an isolated pair of neutral K and Au atoms, lowest electronic state found, spin-unrestricted; scalar-relativistic r2SCAN; S² expectation value at an internuclear distance of 0.7 Å 0.00; S² expectation value at an internuclear distance of 0.8 Å 0.00; S² expectation value at an internuclear distance of 0.9 Å 0.00; S² expectation value at an internuclear distance of 1 Å 0.00; S² expectation value at an internuclear distance of 1.1 Å 0.00; S² expectation value at an internuclear distance of 1.2 Å 0.00
pair of neutral C and Pb atoms in vacuum, lowest-lying state found, unrestricted orbitals; scalar-relativistic r2SCAN; S² expectation value at an internuclear distance of 1.8 Å 2.05; S² expectation value at an internuclear distance of 2 Å 2.19
pair of neutral Co and Zn atoms in vacuum, lowest-lying state found, unrestricted orbitals; scalar-relativistic r2SCAN; S² expectation value at an internuclear distance of 0.6 Å 0.76; S² expectation value at an internuclear distance of 0.7 Å 0.76; S² expectation value at an internuclear distance of 0.8 Å 1.78; S² expectation value at an internuclear distance of 0.9 Å 1.54; S² expectation value at an internuclear distance of 1 Å 0.88; S² expectation value at an internuclear distance of 1.1 Å 0.78
pair of neutral Sb and W atoms in vacuum, lowest-lying state found, unrestricted orbitals; scalar-relativistic r2SCAN; S² expectation value at an internuclear distance of 0.9 Å 0.75; S² expectation value at an internuclear distance of 1 Å 0.75; S² expectation value at an internuclear distance of 1.1 Å 0.75; S² expectation value at an internuclear distance of 1.2 Å 0.75; S² expectation value at an internuclear distance of 1.3 Å 0.80; S² expectation value at an internuclear distance of 1.4 Å 0.87
pair of neutral V and Hg atoms in vacuum, lowest-lying state found, unrestricted orbitals; scalar-relativistic r2SCAN; S² expectation value at an internuclear distance of 0.3 Å 0.75; S² expectation value at an internuclear distance of 0.35 Å 0.75; S² expectation value at an internuclear distance of 0.4 Å 3.76; S² expectation value at an internuclear distance of 0.45 Å 3.76; S² expectation value at an internuclear distance of 0.5 Å 3.76; S² expectation value at an internuclear distance of 0.6 Å 3.77
pair of neutral Rb and In atoms in vacuum, lowest-lying state found, unrestricted orbitals; scalar-relativistic r2SCAN; S² expectation value at an internuclear distance of 1.3 Å 2.01; S² expectation value at an internuclear distance of 1.4 Å 2.01; S² expectation value at an internuclear distance of 1.5 Å 2.01; S² expectation value at an internuclear distance of 1.6 Å 2.01; S² expectation value at an internuclear distance of 1.8 Å 2.01; S² expectation value at an internuclear distance of 2 Å 2.01
an isolated pair of neutral Kr and Cs atoms, lowest electronic state found, spin-unrestricted; scalar-relativistic r2SCAN; S² expectation value at an internuclear distance of 0.7 Å 0.75; S² expectation value at an internuclear distance of 0.8 Å 0.75; S² expectation value at an internuclear distance of 0.9 Å 0.75; S² expectation value at an internuclear distance of 1 Å 0.75; S² expectation value at an internuclear distance of 1.1 Å 3.76; S² expectation value at an internuclear distance of 1.2 Å 3.76
pair of neutral N and S atoms in vacuum, lowest-lying state found, unrestricted orbitals; scalar-relativistic r2SCAN; S² expectation value at an internuclear distance of 0.35 Å 0.76; S² expectation value at an internuclear distance of 0.4 Å 0.76; S² expectation value at an internuclear distance of 0.45 Å 0.76; S² expectation value at an internuclear distance of 0.5 Å 0.76; S² expectation value at an internuclear distance of 0.6 Å 0.76; S² expectation value at an internuclear distance of 0.7 Å 3.75
pair of neutral Nb and Rh atoms in vacuum, lowest-lying state found, unrestricted orbitals; scalar-relativistic r2SCAN; S² expectation value at an internuclear distance of 1.3 Å 2.01; S² expectation value at an internuclear distance of 1.4 Å 2.01; S² expectation value at an internuclear distance of 1.5 Å 2.02; S² expectation value at an internuclear distance of 1.6 Å 2.28; S² expectation value at an internuclear distance of 1.8 Å 2.23; S² expectation value at an internuclear distance of 2 Å 2.29
pair of neutral He and Au atoms in vacuum, lowest-lying state found, unrestricted orbitals; scalar-relativistic r2SCAN; S² expectation value at an internuclear distance of 1.4 Å 0.76; S² expectation value at an internuclear distance of 1.5 Å 0.75; S² expectation value at an internuclear distance of 1.6 Å 0.75; S² expectation value at an internuclear distance of 1.8 Å 0.75; S² expectation value at an internuclear distance of 2 Å 0.75; S² expectation value at an internuclear distance of 2.2 Å 0.75
an isolated pair of neutral F and Al atoms, lowest electronic state found, spin-unrestricted; scalar-relativistic r2SCAN; S² expectation value at an internuclear distance of 0.1 Å 2.40; S² expectation value at an internuclear distance of 0.125 Å 2.00; S² expectation value at an internuclear distance of 0.15 Å 2.01; S² expectation value at an internuclear distance of 0.2 Å 2.01; S² expectation value at an internuclear distance of 0.25 Å 2.02; S² expectation value at an internuclear distance of 0.3 Å 2.02
pair of neutral Na and Ni atoms in vacuum, lowest-lying state found, unrestricted orbitals; scalar-relativistic r2SCAN; S² expectation value at an internuclear distance of 0.45 Å 0.76; S² expectation value at an internuclear distance of 0.5 Å 0.76; S² expectation value at an internuclear distance of 0.6 Å 0.76; S² expectation value at an internuclear distance of 0.7 Å 0.76; S² expectation value at an internuclear distance of 0.8 Å 0.75; S² expectation value at an internuclear distance of 0.9 Å 0.75
pair of neutral N and Zr atoms in vacuum, lowest-lying state found, unrestricted orbitals; scalar-relativistic r2SCAN; S² expectation value at an internuclear distance of 0.45 Å 3.76; S² expectation value at an internuclear distance of 0.5 Å 3.76; S² expectation value at an internuclear distance of 0.6 Å 3.75; S² expectation value at an internuclear distance of 0.7 Å 3.75; S² expectation value at an internuclear distance of 0.8 Å 3.75; S² expectation value at an internuclear distance of 0.9 Å 0.91
pair of neutral Si and Ta atoms in vacuum, lowest-lying state found, unrestricted orbitals; scalar-relativistic r2SCAN; S² expectation value at an internuclear distance of 2 Å 1.36; S² expectation value at an internuclear distance of 2.2 Å 3.80
pair of neutral In and Cs atoms in vacuum, lowest-lying state found, unrestricted orbitals; scalar-relativistic r2SCAN; S² expectation value at an internuclear distance of 0.35 Å 2.01; S² expectation value at an internuclear distance of 0.4 Å 2.01; S² expectation value at an internuclear distance of 0.45 Å 2.01; S² expectation value at an internuclear distance of 0.5 Å 2.01; S² expectation value at an internuclear distance of 0.6 Å 1.51; S² expectation value at an internuclear distance of 0.7 Å 2.00
pair of neutral C and Te atoms in vacuum, lowest-lying state found, unrestricted orbitals; scalar-relativistic r2SCAN; S² expectation value at an internuclear distance of 0.45 Å 2.00; S² expectation value at an internuclear distance of 0.5 Å 2.00; S² expectation value at an internuclear distance of 0.6 Å 2.00; S² expectation value at an internuclear distance of 0.7 Å 2.01; S² expectation value at an internuclear distance of 0.8 Å 2.01; S² expectation value at an internuclear distance of 0.9 Å 2.01
pair of neutral V and Hf atoms in vacuum, lowest-lying state found, unrestricted orbitals; scalar-relativistic r2SCAN; S² expectation value at an internuclear distance of 0.7 Å 0.75; S² expectation value at an internuclear distance of 0.8 Å 0.75; S² expectation value at an internuclear distance of 0.9 Å 0.75; S² expectation value at an internuclear distance of 1 Å 0.75; S² expectation value at an internuclear distance of 1.1 Å 0.76; S² expectation value at an internuclear distance of 1.2 Å 0.75
pair of neutral Ne and Ti atoms in vacuum, lowest-lying state found, unrestricted orbitals; scalar-relativistic r2SCAN; S² expectation value at an internuclear distance of 1.5 Å 2.19; S² expectation value at an internuclear distance of 1.6 Å 2.21; S² expectation value at an internuclear distance of 1.8 Å 6.00; S² expectation value at an internuclear distance of 2 Å 6.00; S² expectation value at an internuclear distance of 2.2 Å 6.00; S² expectation value at an internuclear distance of 2.4 Å 6.00
pair of neutral Zr and Mo atoms in vacuum, lowest-lying state found, unrestricted orbitals; scalar-relativistic r2SCAN; S² expectation value at an internuclear distance of 0.7 Å 0.00; S² expectation value at an internuclear distance of 0.8 Å 0.00; S² expectation value at an internuclear distance of 0.9 Å 0.00; S² expectation value at an internuclear distance of 1 Å 0.00; S² expectation value at an internuclear distance of 1.1 Å 0.00; S² expectation value at an internuclear distance of 1.2 Å 0.00
pair of neutral Ag and Cs atoms in vacuum, lowest-lying state found, unrestricted orbitals; scalar-relativistic r2SCAN; S² expectation value at an internuclear distance of 0.35 Å 0.00; S² expectation value at an internuclear distance of 0.4 Å 0.00; S² expectation value at an internuclear distance of 0.45 Å 0.00; S² expectation value at an internuclear distance of 0.5 Å 0.00; S² expectation value at an internuclear distance of 0.6 Å 3.01; S² expectation value at an internuclear distance of 0.7 Å 6.01
pair of neutral Li and Cd atoms in vacuum, lowest-lying state found, unrestricted orbitals; scalar-relativistic r2SCAN; S² expectation value at an internuclear distance of 0.8 Å 0.76; S² expectation value at an internuclear distance of 0.9 Å 0.76; S² expectation value at an internuclear distance of 1 Å 0.76; S² expectation value at an internuclear distance of 1.1 Å 0.76; S² expectation value at an internuclear distance of 1.2 Å 0.76; S² expectation value at an internuclear distance of 1.3 Å 0.76
pair of neutral Al and I atoms in vacuum, lowest-lying state found, unrestricted orbitals; scalar-relativistic r2SCAN; S² expectation value at an internuclear distance of 0.6 Å 0.00; S² expectation value at an internuclear distance of 0.7 Å 0.00; S² expectation value at an internuclear distance of 0.8 Å 0.00; S² expectation value at an internuclear distance of 0.9 Å 0.00; S² expectation value at an internuclear distance of 1 Å 0.00; S² expectation value at an internuclear distance of 1.1 Å 0.00
pair of neutral O and Zn atoms in vacuum, lowest-lying state found, unrestricted orbitals; scalar-relativistic r2SCAN; S² expectation value at an internuclear distance of 1.5 Å 0.00; S² expectation value at an internuclear distance of 1.6 Å 0.00
pair of neutral Ne and Hg atoms in vacuum, lowest-lying state found, unrestricted orbitals; scalar-relativistic r2SCAN; S² expectation value at an internuclear distance of 0.25 Å 2.00; S² expectation value at an internuclear distance of 0.3 Å 2.01; S² expectation value at an internuclear distance of 0.35 Å 2.01; S² expectation value at an internuclear distance of 0.4 Å 2.01; S² expectation value at an internuclear distance of 0.45 Å 2.01; S² expectation value at an internuclear distance of 0.5 Å 2.01